The (310) surface plane of W (Pm-3n, cubic) was studied in r2SCAN, where its surface energy equals 3.73 J/m². When W (Im-3m) is measured, the mean surface energy is 2.9 J/m².
Within r2SCAN, the (11-1) surface plane of As3CuSn2 (Cc, monoclinic) is found to have a surface energy of 0.60 J/m².
The (201) surface plane of beta1-NiZn (without spin polarization) was studied in r2SCAN, where its surface energy equals 1.93 J/m².
Within r2SCAN, the (10-2) surface plane of Gd3O3Sb (C2/m, monoclinic) is found to have a surface energy of 0.85 J/m².
The (10-13) surface of Sr3(BO3)As (P63/mmc) was studied in r2SCAN+rVV10 (remark: may be polar), where its surface energy equals 1.04 J/m².
The (010) surface plane of Ag2CdGeSTe3 (Cm, monoclinic) was studied in r2SCAN+rVV10 (remark: perhaps lowered by a distortion), where its surface energy equals 0.48 J/m².
Within r2SCAN, the (211) surface of Sr2ScGaO5 (Ima2) is found to have a surface energy of 1.25 J/m².
The (121) surface plane of orthorhombic O3PrSc was studied in r2SCAN, where its surface energy equals 1.33 J/m².
Within r2SCAN, the (150) surface plane of Mg4PdY (Cmcm, orthorhombic) is found to have a surface energy of 0.90 J/m².
The (0001) surface plane of hexagonal diamond Si was studied in r2SCAN, where its surface energy equals 1.80 J/m². When Si (Fd-3m) is measured, the surface energy is 1.24 J/m².
The (100) surface plane of NbTi2Zn (Fm-3m, cubic) was studied in r2SCAN+rVV10, where its surface energy equals 2.28 J/m².
Within r2SCAN, the (02-1) surface plane of Hf3O12Sc4 (P-1, triclinic) is found to have a surface energy of 1.21 J/m².